rev-vdW-DF2 predicts that a neutral tin vacancy in SnGe7 (P-4m2) (32-atom cell, Ge-rich) (remark: doubtful: it includes the strain energy of another functional's geometry) has a ΔEf of 1.4 eV.
HISS gives a neutral hafnium vacancy (site 1 of 2) in Hf6C5O (C2/m) (36-atom cell) a mean density of states in a window of roughly ±0.4 eV centred on EF of 0.086 states/eV per atom.
MACE-MPA-0 (machine-learned potential) predicts that Ca6Pd2Ge (P-62m) has a volume of 28 Å^3/atom.
r²SCAN predicts that a nitrogen-for-oxygen substitution (next to 2 Al and 2 Ga) in CuGa3Al2O8 (Imm2) (1 in 16) has an a-axis length of 5.754 Å, a unit-cell parameter b of 5.864 Å, a cell parameter along the c axis of 8.165 Å, a mean distance between the dopant and its 4 nearest neighbours of 1.912 Å and a relative change in volume per atom of 0.185 %.
PET-MAD-S 1.6 (machine-learned potential) predicts that the (10-10) facet of ScAgSn (P63mc) (15.8 Å film) has a surface energy γ of 1.4 J m⁻².
LDA predicts that MgPb3Sn2Se6 (P3m1) has a calculated HOMO-LUMO energy gap ΔEHL of 0.000 eV.
HISS gives Cd substituting for Hf in rock-salt HfN (Fm-3m) (12.5% Cd) a mean density of states in a window of roughly ±0.4 eV centred on EF of 0.226 states/eV per atom.
HSE06 gives a neutral molybdenum vacancy in TaVMoC2 (R3m) (35-atom cell, from the pure elements) (remark: doubtful: it includes the strain energy of another functional's geometry) a ΔEf of 3.0 eV.
N12-SX predicts that the (11-20) facet of Rb4SeTe (R-3m) (11.6 Å film) has a calculated E_gap of 2.3 eV.
r²SCAN predicts that a phosphorus-for-silicon substitution (site 1 of 3) in SiO2 (C2/m) (1 in 12) has a total spin magnetic moment of the cell of 1 μ_B and a largest single-site spin moment (m_max) of 0.128 μ_B.
AM05 predicts that a beryllium-for-silicon substitution (site 4 of 8) in 24R-SiC (R3m) (3.12% Be) has a calculated HOMO-LUMO energy gap ΔEHL of 0.000 eV.
MACE-MPA-0 (machine-learned potential) gives N substituting for S (next to 1 Cu and 3 In) in CuInS2 (R3m) (1 in 14) an energy of substitution of 1.4 eV.
PBEsol gives a neutral lanthanum self-interstitial in Ca2LaAl9 (C2/m) (36-atom cell, from the pure elements) a ΔEf of 2.3 eV.
HSE06 gives ZrTi3Ni4In2Sb2 (C2) a volume of 17 Å^3/atom.
PBEsol predicts that a rhenium-for-platinum substitution in Cu3Au-type VPt3 (1 in 24) has an energy of substitution of 0.3 eV.
r²SCAN gives WRuNi2 (P4/mmm) a mean density of states in a window of roughly ±0.4 eV centred on EF of 0.716 states/eV per atom.